Relaxed structures from a DFT study of the aqueous cleavage of the Ge-O bond of Ge(OGeH3)(OH)2-OGeH3 (a cluster model of GeO2) by HF2⁻; 3 further explicit waters

They can include metastable forms and fragments. Learned potentials proposed many of the starting structures.

The reactants' complex (2 F, 3 Ge, 15 H and 7 O atoms, charge -1, singlet), relaxed in B3LYP-D4 in a continuum of water:
27
pbc="F F F"
O 1.131 -0.858 1.409
Ge 0.063 -1.262 0.061
O -1.657 -1.258 0.469
O 0.38 -2.919 -0.439
Ge 1.902 -3.641 -1.142
O 0.406 -0.124 -1.27
Ge 0.091 -0.354 -3.06
F -1.695 3.073 -0.283
F 1.192 1.641 2.048
O 0.557 2.368 -0.285
O -0.938 1.574 3.517
O -2.588 1.087 1.377
H 1.147 0.117 1.65
H -1.983 -0.368 0.793
H 2.921 -2.506 -1.328
H 2.369 -4.69 -0.123
H 1.471 -4.271 -2.474
H 0.328 1.045 -3.639
H 1.102 -1.393 -3.562
H -1.361 -0.832 -3.214
H 0.547 1.483 -0.739
H 0.826 2.144 0.667
H -0.646 2.761 -0.284
H -0.09 1.651 2.993
H -1.071 2.444 3.92
H -2.35 1.806 0.753
H -2.053 1.283 2.186

The products' complex (2 F, 3 Ge, 15 H and 7 O atoms, charge -1, singlet), relaxed in B3LYP-D4 in a continuum of water:
27
pbc="F F F"
O -1.386 -0.917 1.874
Ge -0.254 0.464 2.118
O 0.091 1.103 3.764
O 0.526 1.195 0.682
Ge 2.211 0.831 0.077
O -1.23 1.693 -1.348
Ge -0.406 1.685 -2.973
F -1.67 1.625 1.987
F 1.214 -0.741 2.321
O 0.405 -3.047 1.078
O -0.164 -2.155 -1.498
O -2.391 -0.727 -0.738
H -0.893 -1.754 1.742
H 0.854 0.633 4.135
H 3.21 1.099 1.211
H 2.261 -0.616 -0.433
H 2.367 1.84 -1.072
H -1.571 1.635 -3.971
H 0.417 2.979 -3.105
H 0.49 0.438 -3.058
H 0.49 -1.474 -1.722
H -0.58 1.583 -0.608
H 0.963 -2.344 1.464
H -0.988 -1.644 -1.29
H 0.265 -2.765 0.143
H -2.07 0.17 -0.999
H -2.161 -0.787 0.217

An intermediate (2 F, 3 Ge, 15 H and 7 O atoms, charge -1, singlet), relaxed in B3LYP-D4 in a continuum of water:
27
pbc="F F F"
O 1.085 2.484 -1.278
Ge -0.125 1.262 -0.729
O -0.988 0.212 -1.925
O -0.498 1.118 1.023
Ge -1.329 2.389 2.035
O 1.217 -0.051 -0.583
Ge 2.272 -0.281 0.892
F -1.489 2.556 -0.938
F 1.961 -1.197 -2.511
O 0.78 -3.542 -1.559
O -1.388 -1.357 1.781
O -1.593 -2.276 -0.839
H 0.633 3.322 -1.462
H -1.781 0.674 -2.241
H -2.836 2.347 1.741
H -1.018 1.936 3.47
H -0.701 3.753 1.713
H 3.525 -0.974 0.335
H 1.522 -1.174 1.888
H 2.582 1.108 1.466
H 1.621 -0.653 -1.649
H -0.073 -3.139 -1.271
H 1.266 -2.79 -1.951
H -1.026 -0.471 1.528
H -0.654 -1.797 2.236
H -1.546 -2.042 0.117
H -1.42 -1.416 -1.288

An intermediate (2 F, 3 Ge, 15 H and 7 O atoms, charge -1, singlet), relaxed in B3LYP-D4 in a continuum of water:
27
pbc="F F F"
O -1.82 2.492 0.985
Ge -0.79 1.024 1.065
O 0.835 1.069 1.82
O -1.348 -0.477 0.273
Ge -2.575 -1.643 0.96
O 0.023 1.545 -0.705
Ge -0.617 1.032 -2.365
F -1.551 0.592 2.683
F 2.426 1.641 -0.244
O 2.913 -0.613 -1.458
O 0.862 -2.113 -0.357
O 1.582 -1.626 2.319
H -1.612 2.996 0.182
H 1.542 1.29 1.163
H -1.941 -2.368 2.156
H -2.823 -2.596 -0.22
H -3.835 -0.855 1.343
H -2.128 1.24 -2.253
H -0.204 -0.421 -2.606
H 0.064 2.012 -3.329
H 1.052 1.63 -0.63
H 2.779 -0.441 -2.402
H 2.777 0.268 -1.014
H 0.1 -1.502 -0.258
H 1.564 -1.58 -0.799
H 1.353 -0.673 2.286
H 1.375 -1.923 1.404
